{"formula": "the aqueous cleavage of the Ga-As bond of Ga(OH)2(H2O)-AsH2 (a cluster model of GaAs) by H2SO4", "case": "3 further explicit waters, etchant at 1 mol/L, its parts already together, an alternative to the lowest path found, a path on which the metal first binds the new group", "xc": "r2SCAN-D4/SMD//B3LYP-D4", "remark": "this method missed its lab check; the vibrations don't confirm a saddle; the metal has fewer neighbors than in many solids, so may react far more easily than its film; the metal may hold too few waters; ωB97M-V's barriers on metals are below measured ones", "Gibbs energy barrier at 25 °C (largest rise from the reactants or any minimum reached first) [kJ/mol]": 63.6}
{"formula": "B-O bond-breaking reaction of water with the borosilicate glass model B(OH)F-OSi(OH)3 in aqueous solution", "case": "microsolvated by 3 additional waters, in pure water, associative channel", "xc": "DLPNO-CCSD(T)/CBS//B3LYP-D4 plus ωB97M-V/SMD solvation", "remark": "this method missed its lab check", "Gibbs energy barrier at 25 °C (largest rise from the reactants or any minimum reached first) [kJ/mol]": 37.1, "log10 of the Eyring rate per bond in s⁻¹ (25 °C, in pure water)": 6.3}
{"formula": "the aqueous oxidation of the Ge-H bond of Ge(SiH3)3-H (a cluster model of SiGe) by peracetic acid", "case": "3 further explicit waters, etchant at 1 mol/L, one-step oxidation", "xc": "ωB97M-V/C-PCM//B3LYP-D4", "remark": "this method missed its lab check; B3LYP-D4 and ωB97M-V disagree, so the saddle may be misplaced; probably too high, as this functional overestimates saddles with a long O-O bond; ωB97M-V's barriers for Ge and SiGe are far above those from measured etch rates", "Gibbs energy barrier at 25 °C (largest rise from the reactants or any minimum reached first) [kJ/mol]": 138.6, "log10 of the Eyring rate per bond in s⁻¹ (25 °C, 1 mol/L of etchant)": -11.5}
{"formula": "aqueous V-O scission with HCl as the etching species (VO(OH)2-OVO(OH)2 cluster for V2O5)", "case": "3 additional explicit water molecules, 1 M preassociated etchant, incoming ligand binds to the metal first", "xc": "ωB97M-V/C-PCM//B3LYP-D4", "remark": "this method missed its lab check; the metal has fewer neighbors than in many solids, so may react far more easily than its film; the metal may hold too few waters; ωB97M-V's barriers on metals are below measured ones; forms with a further bridge, which can be much lower, were left out", "Gibbs energy barrier at 25 °C (largest rise from the reactants or any minimum reached first) [kJ/mol]": 53.5, "log10 of the Eyring rate per bond in s⁻¹ (25 °C, 1 mol/L of preassociated etchant)": 3.4}